First-principles data

reaction Ir(C2H4)2(Cp)* → Ir(C2H4)2* + (Cp)* on Ir(211) precovered with 7.7 O per nm², lateral cell area: 1.82 nm² / rev-vdW-DF2 (remark: the barrier may be too high, as the path starts above the reactants' lowest state; a lower path may have been missed; DFT didn't follow the whole path) / Ir–C distance in the transition state, breaking bond 2.17 Å / imaginary frequency of the transition state (magnitude, rigid slab) 63 cm⁻¹ / net charge on the adsorbate at the saddle point (Bader partitioning) 0.90 e / zero-point energy correction to the forward activation energy -0.04 eV
IrCl(CO)* → IrCl* + CO* step on a mixed Al/Ir-terminated IrAl(110) slab carrying 4.9 co-adsorbed I per nm², lateral cell area: 1.02 nm² / rev-vdW-DF2 / Ir–C distance in the transition state, breaking bond 3.67 Å / imaginary frequency of the transition state (magnitude, rigid slab) 146 cm⁻¹ / net charge on the adsorbate at the saddle point (Bader partitioning) -1.63 e / zero-point energy correction to the forward activation energy -0.04 eV